According to PBE0-D3(BJ)//ωB97X-D3(BJ), the gas-phase dissociative electron attachment e⁻ + SiMe(SiH3) → SiMe⁻ + SiH3 (remark: not checked against measurements) has a thermochemical threshold E<sub>th</sub>(0 K) of 1.62 eV.
According to CCSD(T)//ωB97X-D3(BJ), the gas-phase DEA reaction CFCl<sub>2</sub>Br + e⁻ → CCl<sub>2</sub>Br + F⁻ (remark: not checked against measurements) has a thermochemical threshold E<sub>th</sub>(0 K) of 1.13 eV.
At the PBE0-D3(BJ)//ωB97X-D3(BJ) level, the gas-phase dissociative ionization e⁻ + Al(iPr)Cl → AlCl⁺ + iPr + 2 e⁻ (remark: not checked against measurements) shows a thermochemical threshold E<sub>th</sub>(0 K) of 10.25 eV.
At the ωB97M-V//ωB97X-D3(BJ) level, gas-phase negative ion formation via e⁻ + AlF<sub>2</sub>Cl → AlF<sub>2</sub>⁻ + Cl (remark: not checked against measurements) shows a thermochemical threshold E<sub>th</sub>(0 K) of 2.97 eV.
According to r2SCAN-D4//ωB97X-D3(BJ), the gas-phase dissociative electron attachment e⁻ + CoEt(CO)3 → Co(CO)3 + C2H5⁻ (remark: not checked against measurements; the double hybrid and the other functionals disagree) has a thermochemical threshold E<sub>th</sub>(0 K) of 2.39 eV.
At the r2SCAN-D4//ωB97X-D3(BJ) level, the capture of a free electron by vapor-phase IrF(CO)<sub>2</sub> with dissociation to IrF(CO)⁻ + CO (remark: not checked against measurements) shows a thermochemical threshold E<sub>th</sub>(0 K) of -0.16 eV.
According to PBE0-D3(BJ)//ωB97X-D3(BJ), the gas-phase dissociative electron attachment e⁻ + GaMe2(O2CH) → GaMe2 + O2CH⁻ (remark: not checked against measurements) has a thermochemical threshold E<sub>th</sub>(0 K) of 1.54 eV.
At the PBE0-D3(BJ)//ωB97X-D3(BJ) level, the gas-phase dissociative ionization e⁻ + BH2Et → BH2 + C2H5⁺ + 2 e⁻ (remark: not checked against measurements) shows a thermochemical threshold E<sub>th</sub>(0 K) of 12.40 eV.
According to PBE0-D3(BJ)//ωB97X-D3(BJ), the gas-phase dissociative ionization e⁻ + MoO2Br → MoO2⁺ + Br + 2 e⁻ (remark: not checked against measurements) has a thermochemical threshold E<sub>th</sub>(0 K) of 12.60 eV.
According to ωB97M-V//ωB97X-D3(BJ), the gas-phase ion-pair formation e⁻ + InMe2(NEtMe) → InMe(NEtMe)⁺ + CH3⁻ + e⁻ (remark: not checked against measurements) has a thermochemical threshold E<sub>th</sub>(0 K) of 8.59 eV.
At the B2GP-PLYP-D3(BJ)//ωB97X-D3(BJ) level, the gas-phase dissociative ionization e⁻ + BuPO3H2 → CH3CH2CH2CH2PO2OH⁺ (rearranged) + H + 2 e⁻ (parent molecule: butylphosphonic acid) (remark: not checked against measurements) shows a thermochemical threshold E<sub>th</sub>(0 K) of 12.11 eV.
At the PBE0-D3(BJ)//ωB97X-D3(BJ) level, the gas-phase reaction e + NbCl → Nb⁺ + Cl + 2e (remark: not checked against measurements; an atom's spin-orbit lowering may be too small) shows a thermochemical threshold E<sub>th</sub>(0 K) of 11.33 eV.
At the r2SCAN-D4//ωB97X-D3(BJ) level, the gas-phase dissociative electron attachment e⁻ + Sb(NMe2)3 → Sb(NMe2)2 + NMe2⁻ (remark: not checked against measurements) shows a thermochemical threshold E<sub>th</sub>(0 K) of 1.67 eV.
At the r2SCAN-D4//ωB97X-D3(BJ) level, SiH<sub>2</sub>⁺ formation from gas-phase SiH<sub>2</sub>Cl (e⁻ + SiH<sub>2</sub>Cl → SiH<sub>2</sub>⁺ + Cl + 2e⁻) (remark: not checked against measurements) shows a thermochemical threshold E<sub>th</sub>(0 K) of 12.91 eV.
At the r2SCAN-D4//ωB97X-D3(BJ) level, the gas-phase dissociative electron attachment e⁻ + SnCl3(NEt2) → SnCl2(NEt2) + Cl⁻ (remark: not checked against measurements) shows a thermochemical threshold E<sub>th</sub>(0 K) of -0.43 eV.
According to ωB97M-V//ωB97X-D3(BJ), the gas-phase dissociative electron attachment e⁻ + P(NMe2) → P + NMe2⁻ (remark: not checked against measurements) has a thermochemical threshold E<sub>th</sub>(0 K) of 2.53 eV.